Computed values

Mo in Im-3m, Ru-O pair (Ru on Mo's site and interstitial O), 108-site supercell, 1.96 Å apart, sharing no host neighbours, O beside 4 Mo by r²SCAN => shortest O-Mo distance 1.97 Å